Simulation summary

With optB88-vdW, we obtain for TaNb3 (Cmcm, no. 63) a volume of 18.0 Å³/atom.